DFT results

[optB88-vdW//rev-vdW-DF2] the reaction IrO(hfac)* → IrO* + hfac* on Ir(211), hfac: hexafluoroacetylacetonate (remark: this method puts whole depositions too far uphill): reaction energy E_rxn, non-interacting separate adsorbates = -0.68 eV
[PBEsol + Boltzmann transport with electron-phonon scattering] β-Ta2H, axes a < b < c (remark: the same calculation in r2SCAN missed its lab check on Hall coefficients for a constant mean free path): ordinary low-field Hall coefficient RH for B ∥ a at 295 K (negative for electrons) = 1.65 ×10⁻¹⁰ m³/C, initial slope dρ_H/dB of the ordinary Hall resistivity for B ∥ b at 295 K (negative if electron-like) = 1.58 ×10⁻¹⁰ m³/C, low-field ordinary Hall coefficient RH at 295 K for B ∥ c = 1.00 ×10⁻¹⁰ m³/C, ordinary ⟨RH⟩ (295 K, B → 0, orientation average) = 1.41 ×10⁻¹⁰ m³/C, phonon-limited μH at 295 K (from directional averages) = 13 cm²/Vs
[r2SCAN+rVV10] H-terminated Si(100)-(2×1) (one H per dimer atom), band of the C-C stretch of CH bonded to two C and Ru (the higher in wavenumber of 2 such; 2 modes per cell) at the reacting site after the step Si-H* + RuCp2 → Si-Ru(C5H5)* + CpH, 1.2 nm² cell (remark: the product may have lower forms): intensity-weighted band centre (harmonic) = 1369 cm^-1, harmonic vibrational frequency upon H-to-D isotopic substitution = 1339 cm^-1
[RPBE//rev-vdW-DF2] reaction Mo(cyclo[C(CHCH3)CHCHCHCHCH])(PhEt)* → Mo(PhEt)* + cyclo[C(CHCH3)CHCHCHCHCH]* on Mo(111), PhEt: ethylbenzene (remark: the barrier may be too low, as DFT didn't follow the whole path): reaction barrier measured from the adsorbed reactant = 0.43 eV
[ωB97M-V//ωB97X-D3(BJ)] gaseous Cu(dmap), name: (1-dimethylamino-2-propoxo)copper (remark: not checked against measurements): adiabatic ionization energy = 7.05 eV, vertical electron affinity = 0.09 eV, EA_adiab = 0.37 eV, anion vertical detachment energy = 0.64 eV
[PBE0-D3(BJ)//ωB97X-D3(BJ)] gas-phase reaction e + ZrHCl3 → ZrCl3 + H⁺ + 2e (remark: not checked against measurements): thermochemical threshold Eth(0 K) = 16.43 eV
[RPBE] cubic CoSi2 [Fm-3m], fluorite-type structure, in tension along [100], other stresses relaxed (remark: past the first instability in r2SCAN): true stress at 30% elongation = 25.9 GPa, true stress at 32.5% elongation = 27.8 GPa, true stress at 35% elongation = 29.5 GPa, true stress at 37.5% elongation = 30.8 GPa, true stress at 40% elongation = 31.9 GPa, true stress at 42.5% elongation = 32.8 GPa
[rev-vdW-DF2//r2SCAN+rVV10] amorphous SiO2 with 4.1×10¹⁴ OH/cm², HfCl4 adsorbed on a full inhibitor layer of 2,2,6,6-tetramethyl-3,5-heptanedione (enol) (bound by Hthd + OH* → C11H19O2* + H2O; 1.4 per nm²), less one molecule per cell,, 1.45 nm² cell (remark: not checked against measurements; one patch of a glass that a learned potential made; the slab has a lower form): energy of molecular adsorption, with negative values meaning bound = -1.19 eV
[ωB97M-V//r2SCAN+rVV10 with a CCSD(T) cluster correction] H-passivated 4H-SiC(000-1) surface with bilayer steps, reaction SiH2(g) + H* → SiH3* (insertion in a surface bond) at a surface Si atom at a step's edge, 2.62 nm² cell (remark: not checked against measurements): transition-state energy relative to the adsorbed state = 0.30 eV, reverse activation barrier Ea(rev) = 1.75 eV
[ωB97M-V//ωB97X-D3(BJ)] electron-attachment-induced fragmentation of vapor-phase SiH2(PH3) into SiH(PH3)⁻ and neutral H (remark: not checked against measurements): thermochemical threshold Eth(0 K) = 2.58 eV
[HISS] wurtzite GaN [P63mc], lithium at the gallium position (Li_Ga), net spin 3 μB at charge +1 and 2 μB at charge 0 (remark: the same atoms are lower as another defect; the spin is unsure; from an extrapolated curve; such values missed their lab check): lattice relaxation energy in charge state +1, starting from the relaxed structure of charge state 0 = 0.74 eV, SHR in charge state +1, from the geometry of charge state 0 = 18
[harmonic transition-state theory on rev-vdW-DF2] MoO(OH)* → MoO2* + H* on the Si-terminated (10-11) surface of hexagonal MoSi2 (remark: this method missed its lab check on barriers): base-10 logarithm of the forward reaction rate constant in s⁻¹ at 200 °C = 7.8, base-10 logarithm of the forward reaction rate constant in s⁻¹ at 300 °C = 8.7, base-10 logarithm of the forward reaction rate constant in s⁻¹ at 400 °C = 9.4, log10 of the backward rate constant in site⁻¹ s⁻¹ at 300 °C and unit coverages = 4.6
[r2SCAN+rVV10] MeNH2 adsorbed on Ru(0001), with a quarter layer of O in hcp hollows (2×2), coverage 0.99 per nm², intact: slab deformation energy = 0.06 eV, molecular deformation energy on adsorption = 0.03 eV, ΔE_int of the deformed adsorbate and slab = -1.87 eV, Ec^nl contribution to E_ads = -0.31 eV
[r2SCAN-D4/SMD//B3LYP-D4 with no outer waters] aqueous conversion of [VO2Cl2]⁻ (tetrahedral, singlet) to [VO2Cl2(H2O)]⁻ (trigonal bipyramidal, singlet), balanced by liquid water (remark: not checked against measurements): ΔG⦵ at 25 °C = 26.8 kJ mol⁻¹
[r2SCAN-D4/SMD//B3LYP-D4 with no outer waters and a literature proton hydration energy] the aqueous equilibrium [Mn(NH2OH)(H2O)5]²⁺ ⇌ [Mn(NH2OH)(OH)(H2O)4]⁺ + H⁺, ligand, in any protonation state: hydroxylamine (remark: the same calculation in ωB97M-V/SMD missed its lab check; the method's mean absolute error on like measurements is 4.0 log units): acidity constant pK_a at 25 °C = 7.1
[CCSD(T)//ωB97X-D3(BJ)] electron-attachment-induced fragmentation of vapor-phase GeClBr3 into GeClBr2⁻ and neutral Br (remark: not checked against measurements): thermochemical threshold Eth(0 K) = -0.73 eV
[r2SCAN+rVV10] unsupported 6-cation-layer HfO2 (100) slab cleaved from the antipolar Pbca phase, indexed on a 10.0 × 5.2 × 5.0 Å cell, 1×2 cell, bare (remark: not checked against measurements): mid-film cation–anion polar displacement (in-plane magnitude) = 0.103 Å, magnitude of the out-of-plane cation off-centering relative to the anions at the slab center = 0.001 Å
[PBEsol + Boltzmann transport with a constant mean free path] La3Nb2N6 [I4/mmm], r2SCAN structure (remark: not checked against measurements): transverse orbital magnetoresistance Δρ/ρ at Bλ = 100 T nm (averaged over three axes) = 1.3 %, transverse orbital magnetoresistance Δρ/ρ at Bλ = 1000 T nm (averaged over three axes) = 39 %, longitudinal orbital magnetoresistance Δρ/ρ at Bℓ = 100 T nm, averaged over three axes = 0.69 %, longitudinal orbital magnetoresistance Δρ/ρ at Bℓ = 1000 T nm, averaged over three axes = 9.4 %
[r2SCAN] β-Si3N4 [P63/m], interstitial Si, in its lowest form at each charge (remark: not checked against measurements): lowest diagonal component of the elastic dipole tensor in its principal axes, for charge state +2 and a Fermi level at the valence band edge (positive if it swells the crystal) = -0.2 eV, intermediate principal value of the elastic dipole tensor (positive = expansive) for charge state +2, Fermi level at the VBM = 9.7 eV, most positive principal value of the elastic dipole tensor for charge state +2, Fermi level pinned at the VBM (positive for an expansive defect) = 11.4 eV
[r2SCAN with HSE06 band edges] α-Al2O3 [R-3c], antimony at the aluminum position (Sb_Al) (remark: a charge may not be stable; a further charge may be stable): lowest stable net charge = -4 e
[ωB97M-V//ωB97X-D3(BJ)] reaction SiH2(AsH3)(g) + e⁻ → SiH2⁺(g) + AsH3(g) + 2e⁻ (remark: not checked against measurements): thermochemical threshold Eth(0 K) = 9.76 eV
[PBE0-D3(BJ)//ωB97X-D3(BJ)] gas-phase reaction e + S3 → S2 + S⁺ + 2e, parent molecule: trisulfur (remark: not checked against measurements): thermochemical threshold Eth(0 K) = 12.97 eV
[HSE06 + a hydrogenic model with r2SCAN's band mass] alpha-SnO [P4/nmm], W on Sn's site (remark: an unsure finite-size correction; spin-orbit coupling matters here, and is left out; less sure for a partly filled d or f shell; this method missed its lab check): (2+/1+) defect level above the top of the valence band = 0.30 eV, (2+/1+) defect level below the bottom of the conduction band = 0.04 eV, (1+/0) defect level above the top of the valence band = 0.33 eV, (1+/0) defect level below the bottom of the conduction band = 0.01 eV
[r2SCAN-D4/SMD//B3LYP-D4] scission of the Si-N bond of Si(NH2)2(OH)-NH2 (a Si3N4 model cluster) by OH⁻ in aqueous solution, 3 further explicit waters, etchant at 1 mol/L, associative path (remark: this method missed its lab check; ωB97M-V's Si-N barriers are far below those from measured etch rates): Gibbs free energy of activation ΔG‡ at 25 °C for the greatest climb from the reactants or any previously reached minimum = 60.4 kJ mol⁻¹, base-10 logarithm of the per-bond Eyring rate in s⁻¹ at 25 °C and an etchant concentration of 1 mol L⁻¹ = 2.2
[HISS] interstitial hydrogen in amorphous indium gallium oxide (In:Ga = 1:2), 180-atom sample no. 4, Fermi level at the conduction band minimum, against ½H2 (remark: a learned potential made the glass; the activation energy is too high, to judge by measurements): ΔEf(min) + ΔEm(long-range) for charge state +1 = 0.85 eV
[a collision-limit estimate on r2SCAN-D4//PBE0-D3(BJ) with Lindemann falloff] gas-phase reaction PtF5 → PtF4 + F (remark: not checked against measurements; spin-orbit coupling is treated only roughly): upper-limit log10 k (k in s⁻¹) at 300 °C with 100 Pa of N2 as bath gas = 0.6
[PBEsol] polar orthorhombic (Pca21) Hf0.5Zr0.5O2 with Cr on 6.25% of the cation sites and compensating vacancies on 1.56% of the O sites, stress-free, one quasi-random Hf15Zr15Cr2O63 cell: direction-averaged clamped-strain static permittivity = 23.8, κ along the long axis a (static, fixed strain) = 20.9, ε22(0), electronic plus ionic, at fixed strain = 25.7, εc at fixed strain (static, polar axis) = 24.7
[r2SCAN+rVV10] vacuum-separated ZrO2 (110) slab containing 6 cation planes and constructed from the tetragonal structure (space group P42/nmc), indexed on a 3.6 × 3.6 × 5.2 Å cell, with 1 H2O taken up on each face per 26 Å² cell (remark: not checked against measurements; it may have no barrier to the lower form; only metastable): mid-film cation–anion polar displacement (in-plane magnitude) = 0.022 Å, magnitude of the out-of-plane cation off-centering relative to the anions at the slab center = 0.004 Å
[r2SCAN on HSE06 geometries] rutile TiO2 [P42/mnm], Al on Ti's site, charge 0, spin 1/2, about C1 symmetry, nucleus: Ti with 6 O at 1.82 to 2.16 Å, 2.16 Å from the atom with the most spin: ⁴⁷Ti quadrupolar coupling constant = 21.7 MHz, spin-up minus spin-down electron count in the atom's Voronoi cell = -0.017 electrons
[DD-PBE0 on HSE06 geometries] MgO [Fm-3m], interstitial H next to interstitial H, charge -1, spin 1/2, about D2h symmetry, nucleus: Mg with 6 O at 2.05 to 2.12 Å, 3.88 Å from the atom with the most spin, mean of 4 alike (remark: this charge is never the stable one): magnesium-25 quadrupole coupling constant eQV_zz/h = -1.89 MHz, spin-up minus spin-down electron count in the atom's Voronoi cell = 0.001 electrons
[HSE06 on r2SCAN geometries] InGaZnO4 (amorphous, quench rate = 3 K/ps), O atom (bonded to 1 Ga and 2 Zn; 3.61 Å from the defect) at an O vacancy (charge +2; the missing O was bonded to 3 In and 1 Zn; nearest metals In at 2.2 Å, In at 2.3 Å, In at 2.6 Å, Zn at 2.7 Å and Ga at 3.1 Å) (remark: such values missed their lab check; a learned potential made the glass): ¹⁷O quadrupolar coupling constant C_Q = 5.28 MHz
[HSE06] beta-Ga2O3 [C2/m], oxygen-oxygen pair (O_i–O_i), charge +1, spin 1/2, about C1 symmetry, nucleus: Ga with 6 O at 1.91 to 2.04 Å, 2.02 Å from the atom with the most spin (remark: this charge is never the stable one; the isotropic part lacks core polarization): principal value of A(⁶⁹Ga) closest to zero = -28.6 MHz, ⁶⁹Ga principal hyperfine coupling constant (second largest in magnitude) = -33.1 MHz, principal value of A(⁶⁹Ga) with the greatest magnitude = -33.7 MHz